First-principles data

β-Si₃N₄(0001) (NH₂: 6.0/nm², NH: 6.0/nm²), reaction B-N-H* + BCl3 → B-N-BCl2* + HCl (next cycle's ligand exchange; following N-H* + BCl3 → N-BCl2* + HCl and then N-BCl2* + NH3 → N-BCl(NH2)* + HCl and then N-BCl(NH2)* + NH3 → N-B(NH2)2* + HCl; the grafted B is bonded to one NH of the surface), cell area 1.50 nm²; HSE06-D3(BJ)//r2SCAN+rVV10 (remark: not checked against measurements); E(pre-reaction complex) − E(surface) − E(gas-phase reactant): -1.66 eV; ΔE from infinitely separated reactants to infinitely separated products: -0.73 eV; pre-desorption reaction energy E_rxn (vs. separated reactants): -1.56 eV; desorption energy of the gas-phase product: 0.83 eV
H/Si(100)-(2×1) with one H at each end of every dimer, reaction Si-H* + Al(acac)3 → Si-Al(acac)2* + Hacac (ligand exchange on a hydrogen-ended surface), cell area 1.18 nm²; rev-vdW-DF2//r2SCAN+rVV10 (remark: not checked against measurements); E(pre-reaction complex) − E(surface) − E(gas-phase reactant): -0.69 eV; ΔE from infinitely separated reactants to infinitely separated products: 1.13 eV; pre-desorption reaction energy E_rxn (vs. separated reactants): 1.37 eV
α-cristobalite SiO₂(101) with a single-silanol density of 4.9 nm⁻², reaction O-GeF3* + H2O → O-GeF2(OH)* + HF (co-reactant's ligand exchange; following O-H* + GeF4 → O-GeF3* + HF; the grafted Ge is bonded to one O of the surface), cell area 1.63 nm²; rev-vdW-DF2//r2SCAN+rVV10 (remark: not checked against measurements); E(pre-reaction complex) − E(surface) − E(gas-phase reactant): -0.73 eV; ΔE from infinitely separated reactants to infinitely separated products: -0.05 eV; pre-desorption reaction energy E_rxn (vs. separated reactants): -0.72 eV; desorption energy of the gas-phase product: 0.67 eV
fluorinated α-Al2O3(0001), with 10.2 F per nm², ligand transfer F* + TiCl4 → Cl* + TiFCl3, which hands Cl to a top Al atom (originally bonded to 2 O and 2 F; already with 1 Cl in place of as many F), 1.37 nm² cell; r2SCAN+rVV10 (remark: not checked against measurements; the starting surface has a lower form); E_ads of the reactant prior to reaction (more negative = stronger binding): -0.85 eV; ΔEr from isolated reactants to desorbed products: 1.07 eV
Ge(110) with a single hydrogen atom chemisorbed on each first-layer germanium atom, etch step (*Ge)(*GeH)2GeBr + HF(g) → (*Ge)(*GeH)GeBrF + *GeH2 (HF breaking the Ge-Ge chain bond), cell area 1.36 nm²; RPBE//r2SCAN+rVV10 (remark: not checked against measurements); E_ads = E(surface + reactant) − E(surface) − E(reactant): -0.12 eV; ΔE_rxn from isolated reactants to product: 1.48 eV; product energy relative to the separated reactants at the best site found: 1.41 eV
clean InN(0001)-(2×2) with In adatoms, reaction NH3(g) → NH2* + H* (dissociative adsorption; NH2 goes to the In rest atom and H to the In adatom) at an adatom and the nearest rest atom (bare In and bare In), 1.30 nm² supercell; r2SCAN+rVV10 (remark: not checked against measurements); adsorption energy before reaction, E(adsorbed) − E(separated): -1.42 eV
Si₀.₅Ge₀.₅(100)-(2×1), with one H on each dimer atom, etch step (*Si)2(*SiH)GeF + HF(g) → (*Si)2GeF2 + *SiH2 (HF breaking the Ge-Si dimer bond), initial Ge site coordination: 1 F at 1.76 Å + 3 Si at 2.40/2.41/2.45 Å, A_cell = 1.22 nm²; r2SCAN+rVV10 (remark: not checked against measurements; one random arrangement of the alloy); E_ads of the reactant prior to reaction (more negative = stronger binding): -0.56 eV
GaN(10-10), with one F on each top Ga and one H on each top N, etch step *NH + HI(g) → I (on 1 Ga) + *NH-H (HI splitting its H-I bond), 0.99 nm² cell; RPBE//r2SCAN+rVV10 (remark: not checked against measurements); E_ads = E(surface + reactant) − E(surface) − E(reactant): 0.03 eV; ΔE_rxn from isolated reactants to product: 1.70 eV